We ran DFT-r2SCAN on Ba2CuGaS4 [P21/m] and found that its electron m* (∥ c) is 0.30 m_0, its conduction-band effective mass along the bc-plane normal is 0.48 m_0 and its electron effective mass along b is 0.77 m_0.